Formula & Method & Height of Mg above the clean surface's top atoms [Å] & Displacement of Mg from the lattice site [Å] & Distance from Mg to the nearest Ni [Å] & Bader charge of Mg [e] & Change in the slab's magnetic moment [μB] & Largest displacement of a host atom [Å] \\
\hline
Mg in place of one Ni atom in the top plane of the ferromagnetic Ni(100) surface & rev-vdW-DF2 & 0.52 & 0.52 & 2.58 & 1.37 & -1.6 & 0.06 \\